Crystal  Case  Method  Remark  E_act (adsorbed reactants → TS) [eV]  ΔE‡ relative to separated reactants [eV]  Reverse barrier from the adsorbed products [eV]  Overall energy barrier including desorption (largest rise from any state to a subsequent one) [eV]
α-cristobalite SiO2(101) surface with 4.9 single silanol groups/nm²  reaction O-WF5* + HCOOH → O-WF4(O2CH)* + HF (co-reactant's ligand exchange; following O-H* + WF6 → O-WF5* + HF; the grafted W is bonded to one O of the surface), 1.63 nm² supercell  RPBE//r2SCAN+rVV10  r2SCAN+rVV10 missed its lab check on barriers; a higher saddle may lie on the way  1.35  1.02  0.71  1.35